Computed values

Within r²SCAN+D3(BJ), a neutral S-site vacancy (V_S) (site 2 of 2) in In₇GaSe₆S₂ (space group P3m1) (48-atom cell, from the pure elements) is found to have a defect formation energy of 2.92 eV.
A neutral In-on-Ga antisite (site 4 of 4) in In3Ga4P3As4 (space group R3m) (42-atom cell, from the pure elements) was studied in vdW-DF3-opt1 (remark: doubtful: it includes the strain energy of another functional's geometry), where its defect formation energy equals 0.31 eV.
Within DFT (PBEsol), a neutral La-site vacancy (V_La) (3-fold site) in La₃P₂ (space group R3̄m) (35-atom cell, P-rich) is found to have a defect formation energy of 0.81 eV.
Within DFT (PBEsol), a neutral Fe-on-Ni antisite (Fe_Ni) (site 5 of 5) in Fe₃PtNi₈ (space group P2/m) (24-atom cell, from the pure elements) is found to have a defect formation energy of 0.17 eV.
A neutral N-site vacancy (v_N) (site 4 of 4) in V₂W₃CN₄ (space group P3m1) (40-atom cell, from the pure elements) was studied in DFT (r2SCAN), where its defect formation energy equals 1.67 eV.
Within PET-OMat-S (machine-learned potential), a neutral Sr-on-Ga antisite in SrPt3Ga2 (space group P6/mmm) (36-atom cell, from the pure elements) is found to have a defect formation energy of 2.45 eV.
A neutral Ga-site vacancy (V_Ga) (site 2 of 3) in Ga₃As₂Sb (space group P4̄m2) (24-atom cell, from the pure elements) was studied in DFT (r2SCAN), where its defect formation energy equals 2.75 eV.
A neutral Zn-site vacancy (V_Zn) (next to 5 Cu and 3 Ni) in NiCu₂Zn₃ (space group P3̄m1) (36-atom cell, from the pure elements) was studied in DFT (PBEsol) (remark: doubtful), where its defect formation energy equals 1.64 eV.
A neutral I-on-Pb antisite (I_Pb) (site 2 of 2) in InPb₂I₅ (space group Fmmm) (32-atom cell, from the pure elements) was studied in MS0 (remark: doubtful: it includes the strain energy of another functional's geometry), where its defect formation energy equals 2.94 eV.
A neutral Pt vacancy (5-fold site) in La2Pt3AgSn4 (space group P-4m2) (30-atom cell, from the pure elements) was studied in DFT (r2SCAN), where its defect formation energy equals 2.03 eV.
Within GAM, a neutral Sb-site vacancy (V_Sb) (site 1 of 5) in Ga₈As₃Sb₅ (space group Pm) (32-atom cell, from the pure elements) (remark: doubtful: it includes the strain energy of another functional's geometry) is found to have a defect formation energy of 1.76 eV.
Within hybrid DFT (HSE06), a neutral Si-on-C antisite (Si_C) in Ti₄SiC₂Sb (space group P6̄m2) (32-atom cell, from the pure elements) (remark: doubtful: it includes the strain energy of another functional's geometry) is found to have a defect formation energy of 3.10 eV.
Neutral interstitial H (Hᵢ) in MnFeAl₁₂ (space group Amm2) (28-atom cell, from the pure elements) was studied in DFT (PBEsol), where its defect formation energy equals 0.21 eV.
Within DFT (r2SCAN), a neutral Ge-site vacancy (V_Ge) in GeAl₂O₄ (space group Ama2) (42-atom cell, from the pure elements) is found to have a defect formation energy of 4.59 eV.
A neutral Zn interstitial in Cd3Zn2SSe4 (space group Cm) (30-atom cell, from the pure elements) was studied in PET-OMat-S (machine-learned potential), where its defect formation energy equals 1.93 eV.
A neutral Pd-site vacancy (V_Pd) in BaPd₂Ge (space group P6₃/mmc) (32-atom cell, from the pure elements) was studied in AM05 (remark: doubtful: it includes the strain energy of another functional's geometry), where its defect formation energy equals 1.00 eV.
Within rev-vdW-DF2, a neutral As-site vacancy (V_As) (next to 3 Mo) in WMoAs₂Br₂ (space group P3m1) (24-atom cell, from the pure elements) (remark: doubtful) is found to have a defect formation energy of 2.61 eV.
Within hybrid DFT (HSE06), a neutral Y-site vacancy (V_Y) (next to 2 Sn and 4 Te) in Y₅SnTe₄ (space group I4/m) (30-atom cell, from the pure elements) (remark: doubtful: it includes the strain energy of another functional's geometry) is found to have a defect formation energy of 1.66 eV.
Within DFT (PBEsol), a neutral Hf vacancy in Hf2Nb2VC5 (space group R-3m) (40-atom cell, from the pure elements) is found to have a defect formation energy of 8.06 eV.
A neutral O vacancy (next to 1 Al, 1 Ga and 2 Mg) in MgGaAlO4 (space group C2/m) (42-atom cell, from the pure elements) was studied in DFT (r2SCAN), where its defect formation energy equals 6.09 eV.
A neutral Ag-site vacancy (V_Ag) in AgZn₄ (space group I4/mmm) (25-atom cell, Ag-rich) was studied in SevenNet-l3i5 (machine-learned potential), where its defect formation energy equals 0.53 eV.
Within MACE-MPA-0 (machine-learned potential), a neutral Cu-on-Co antisite (Cu_Co) in Ru₂CoCu (space group P6̄m2) (36-atom cell, from the pure elements) is found to have a defect formation energy of 0.44 eV.
Within DFT (PBEsol), a neutral Fe-on-Ge antisite (site 2 of 3) in Fe11Ge5 (space group Pm-3m) (32-atom cell, Ge-rich) is found to have a defect formation energy of 0.97 eV.
A neutral Nb interstitial (Nbᵢ) in SnZrNb₂S₈ (space group P2/m) (24-atom cell, from the pure elements) was studied in r²SCAN+D3(BJ), where its defect formation energy equals -1.62 eV.